DFT results

Si substituting for Ti at the asymmetric 82° grain boundary (-1 3 -2)/(-1 0 1) in C54 TiSi2 (lowest arrangement found, 9.93 antisite atoms per nm², with a the shortest axis and c the longest) was studied in RPBE (remark: not checked against measurements; a lower structure may exist), where its avg. segregation energy per anti-site atom (ref. substitutional site in bulk TiSi2, negative = attractive) equals -1.73 eV.